{"formula": "vapor-phase oxidative addition (OA) step Ru(CH2CHCHCH2)(CO)2 + Si2H6 → Ru(CH2CHCHCH2)(SiH3)2(CO)2", "xc": "ωB97M-V//ωB97X-D3(BJ)", "Eckart tunneling correction factor for the highest transition state at 100 °C": 1, "Eckart tunneling correction factor for the highest transition state at 200 °C": 1, "Eckart tunneling correction factor for the highest transition state at 300 °C": 1, "Eckart tunneling correction factor for the highest transition state at 400 °C": 1}